First-principles data

HSE06 ΔSCF on r2SCAN geometries run on InGaZnO4 in P2/m, Zr dopant on a Ga site (Zr_Ga), Ga and Zn ordered in rows, charge +1, atom: Ga with 5 O at 1.87 to 2.43 Å, 3.2 Å from the defect (remark: such values missed their lab check, which had only other elements) finished: ΔE_B(Ga 2p) relative to the perfect crystal = 0.54 eV